Simulation summary

Q: What does GGA-PBEsol give for the (1 1 0) face of Al4Co3Mn in P4/mmm, tetragonal (8.0 Å thick)?
A: The specific surface energy is 2.35 J/m².

Q: What does r²SCAN give for the (11-20) face of BaCa2Ga2Zn2 in R-3m, rhombohedral (4.5 Å thick)?
A: The specific surface energy is 0.67 J/m².

Task: estimate the HSE result for the (11-20) face of AuBiIn in P3m1, trigonal (4.7 Å thick).
Answer: vacuum work function 3.97 eV

Q: What does r²SCAN give for the (0 0 1) face of inverse trirutile O6V2W (12.9 Å thick)?
A: The D(E) averaged from about 0.2 eV below to about 0.2 eV above EF is 0.313 states/eV per atom, the spin polarization ratio near the Fermi energy is 71.87 % and the maximum local spin moment is 1.637 μ_B.

Task: estimate the vdW-DF-cx result for the (100) surface of Ca2Pd2Cu in Fdd2 (9.6 Å film).
Answer: vacuum work function 2.83 eV

Task: estimate the r2SCAN+D4+SOC result for the (11-20) face of ordered AlP0.2Sb0.8 in R3m, rhombohedral (8.5 Å thick) (remark: doubtful: it includes the strain energy of another functional's geometry).
Answer: specific surface energy 0.70 J/m²

Q: What does MACE-MPA-0 (machine-learned potential) give for CuSi4Ti4 in C2/m, monoclinic?
A: The V/N is 14.4 Å^3/atom.

Task: estimate the r2SCAN+SOC result for a Pd_Au center in AuC2SnZr4 in P-6m2, hexagonal (1 out of 4) (remark: doubtful: it includes the strain energy of another functional's geometry).
Answer: energy of substitution 0.20 eV

Q: What does GGA-PBEsol give for a Zn_Ga center in Fe4GaGeIr2 in P-4m2, tetragonal (1 out of 4)?
A: The a-axis length is 4.138 Å, the c is 5.837 Å, the average of the 8 shortest interatomic distances from the doping site is 2.548 Å and the atomic volume change ΔΩ/Ω0 is -0.037 %.

Q: What does r²SCAN give for a Mn_Ir center in IrMg4PtSn2 in P-6m2, hexagonal (1 out of 4) (remark: doubtful)?
A: The energy of substitution is 2.40 eV.

Task: estimate the r2SCAN0 result for lithium niobite (LiNbO2).
Answer: computed energy separation between the highest filled and lowest empty states 3.303 eV

Task: estimate the r²SCAN result for the (10-10) surface of Cs2SrMnBr6 in P-3m1 (6.7 Å film).
Answer: magnetic moment 0.50 μB per atom

Task: estimate the DFT-LDA result for the (10-10) face of AgInNi2 in P-3m1, trigonal (14.6 Å thick) (remark: doubtful: it includes the strain energy of another functional's geometry).
Answer: specific surface energy 1.52 J/m²

Task: estimate the r²SCAN result for BSSe2Y4 in Cmmm, orthorhombic.
Answer: transverse wave speed cT in a polycrystalline solid 3.287 km s⁻¹ and θD^el 383.8 K

Task: estimate the r²SCAN result for a neutral Va_O center in HfGeO4 (hafnium germanate) in I41/amd, tetragonal (36-atom cell, μi = μi(pure element)).
Answer: E_f 3.99 eV

Q: What does HSE give for Ba2ThCu2Se5 in C2/m?
A: The formation energy per atom is -1.67 eV per atom.

Q: What does HSE give for the (1 0 1) face of B2Mo2V in P4/mbm, tetragonal (8.2 Å thick)?
A: The computed bandgap is 0.00 eV.

Q: What does OFR2 give for GeNiPd in P4/nmm, tetragonal?
A: The D(E) averaged from about 0.4 eV below to about 0.4 eV above EF is 0.227 states/eV per atom.

Task: estimate the HSE result for Ir3NiSi2 in Pmc21, orthorhombic.
Answer: D(E) averaged from about 0.4 eV below to about 0.4 eV above EF 0.397 states/eV per atom

Task: estimate the rVV10 result for a 2D form of Hf2S10Sn2Zr in Cm, monoclinic (2-layer).
Answer: harmonic average of the effective mass of holes over crystal directions 0.494 m_0

Task: estimate the PBEsol+D3(BJ) result for the (0 1 0) face of CdHg2S3 in Cc, monoclinic (6.2 Å thick).
Answer: ionization potential (IP) 5.60 eV

Q: What does GGA-PBEsol give for a neutral Ag_Zn center (14-fold site) in AgCu2Zn3 in P4/mmm, tetragonal (24-atom cell, μi = μi(pure element))?
A: The E_f is 0.47 eV.

Q: What does GGA-PBEsol give for a neutral Va_As center (site 1 of 6) in Al4As6GaIn in Cm, monoclinic (36-atom cell, μi = μi(pure element))?
A: The E_f is 3.66 eV.

Q: What does WC give for the (11-20) face of HgInPSe in R3m, rhombohedral (12.6 Å thick) (remark: doubtful: it includes the strain energy of another functional's geometry)?
A: The specific surface energy is 0.48 J/m².